crystal, system, theory, remark, result
a-SiCN:H with 21 at.% H (modeled as Si46N32C26H28), "reaction Si-C + NH3 → Si-NH2 + H-C of one molecule with one Si-C bond, one bond chosen for product stability, 1.91 Å long, coordination 2 N + 2 C at the attacked Si and 1 H + 3 Si at the leaving C, angles to the bond at that C 84°, 114°, 122°", r2SCAN on r2SCAN+rVV10 geometries, the same calculation in r2SCAN+rVV10 missed its lab check on reaction energies; the glass is a bond-switching model; this glass's gap and easiest reactions may be those of defects, "reaction energy ΔE referenced to the isolated molecule and the bare glass, negative if favorable -0.80 eV"
"otherwise clean Si(001)-2×1, with its top layer of Ge", "reaction C(CH3)3* → H* + CH2C(CH3)2(g) (β-hydride elimination; the group's β H atom goes to a surface Ge atom that is two bonds from its site) at the two atoms of one dimer (Ge-C(CH3)3 and Ge-H), 2.36 nm² cell", r2SCAN+rVV10, "not checked against measurements; a state with two lone dangling bonds may have a lower, spin-polarized form", energy of reaction to the adsorbed products (desorption not included) 0.83 eV
CHCO(a) → CH(a) + CO(a) on the ruthenium (10-11) surface, -, optB88-vdW//rev-vdW-DF2, not checked against measurements, ΔrE for separately adsorbed species -1.20 eV
bond scission of adsorbed SiH3OCH3 that gives CH3O* and SiH3* on the Si-terminated (10-12) surface of NbSi2, -, rev-vdW-DF2, not checked against measurements, ΔrE for separately adsorbed species -0.50 eV
reaction MoF* → Mo* + F* on Mo/Si-terminated tetragonal MoSi2(110), -, r2SCAN+rVV10//rev-vdW-DF2, this method puts whole depositions too far uphill, ΔrE for separately adsorbed species 0.88 eV
elementary step NH(ads) + O(ads) → OH(ads) + N(ads) on Co(0001), -, rev-vdW-DF2, not checked against measurements, ΔrE for separately adsorbed species 0.37 eV
CH2NH* dissociation to CHNH* + H* on Si-terminated PtSi(011) (cell axes ordered b < a < c), -, rev-vdW-DF2, not checked against measurements, ΔrE for separately adsorbed species 0.39 eV
AlN(0001) with 0.75 ML NH2 + 0.25 ML NH3 on the surface Al atoms, "reaction N-H* + Si(nPr)(OMe)3 → N-Si(nPr)(OMe)2* + MeOH (Si(nPr)(OMe)3 = trimethoxy(propyl)silane), 1.00 nm² surface unit cell", ωB97M-V//r2SCAN+rVV10, not checked against measurements; the polar slab has an unscreened field, "ΔEr for forming the adsorbed products from the non-interacting reactants 0.16 eV; E(separated products) − E(separated reactants) 0.61 eV; energy of the separated products relative to the separated reactants, with surface annealing 0.38 eV; energy required to desorb the gaseous product 0.45 eV"